DFT results

Crystal, Space group, System, Theory, Remark, Defect formation energy [eV]
ordered In0.625Ga0.375As0.5Sb0.5, "P1, triclinic", "neutral antisite gallium on the indium sublattice (site 2 of 5), relative to the pure elements, supercell of 32 atoms", DFT (r2SCAN), -, -0.09
Ta2WMoN4, P3m1, "neutral Ta-on-Mo antisite, 32-atom cell, from the pure elements", DFT (r2SCAN), -, -1.37
Bi2Sb4Se4Te5, "P1, triclinic", "neutral antisite selenium on the antimony sublattice (site 2 of 4), relative to the pure elements, supercell of 30 atoms", r2SCAN+D3(BJ)-ATM, doubtful: it includes the strain energy of another functional's geometry, 1.22
Pd6SnSb2, "P-62m, hexagonal", "neutral palladium vacancy (12-fold site), relative to the pure elements, supercell of 27 atoms", DFT-LDA, doubtful: it includes the strain energy of another functional's geometry, 1.17
NbRh2Zn, I4/mmm, "neutral Rh vacancy, 32-atom cell, from the pure elements", DFT (PBEsol), -, 2.66
Zn2V3MnO8, "C2/m, monoclinic", "neutral vanadium vacancy (site 1 of 2), relative to the pure elements, supercell of 28 atoms", DFT (PBEsol), -, 2.70
Ba2Mg3Ag, "R-3m, rhombohedral", "neutral magnesium vacancy, relative to the pure elements, supercell of 24 atoms", PET-OMAD-S (machine-learned potential), -, 0.74
ordered Mg1.5Cd0.5SnO3, "Pm, monoclinic", "neutral magnesium vacancy (site 1 of 3), relative to the pure elements, supercell of 24 atoms", MS1, doubtful: it includes the strain energy of another functional's geometry, 3.38
LiCdPSe4, "I-4, tetragonal", "neutral phosphorus vacancy, relative to the pure elements, supercell of 35 atoms", hybrid DFT (HSE06), doubtful: it includes the strain energy of another functional's geometry, 2.82
B5N3P2, "R3m, rhombohedral", "neutral antisite phosphorus on the boron sublattice (site 3 of 5), relative to the pure elements, supercell of 40 atoms", PET-OMAD-S (machine-learned potential), -, 4.59
Ti3In, "Pm-3m, cubic", "neutral titanium vacancy, 32-atom cell, In-rich growth conditions", PET-OMat-S (machine-learned potential), -, 1.56
ordered HfSnS1.5Se2.5, "P3m1, trigonal", "neutral antisite selenium on the tin sublattice (next to 6 Se), relative to the pure elements, supercell of 36 atoms", DFT-LDA, doubtful: it includes the strain energy of another functional's geometry, 1.35
Ta4Cu3, "P6/mmm, hexagonal", "neutral copper vacancy, 28-atom cell, Cu-rich growth conditions", PET-OMAD-S (machine-learned potential), -, 1.91
KMg4Sb3, P4/mmm, "neutral Sb-on-Mg antisite, 32-atom cell, from the pure elements", DFT-LDA, doubtful: it includes the strain energy of another functional's geometry, 1.71
Mo3VSe8, Pmm2, "neutral Se vacancy (site 2 of 4), 24-atom cell, from the pure elements", r2SCAN+rVV10, -, 2.84
ScHfIrRh, F-43m, "neutral Hf-on-Rh antisite, 32-atom cell, from the pure elements", r2SCAN+SOC, doubtful: it includes the strain energy of another functional's geometry, 3.14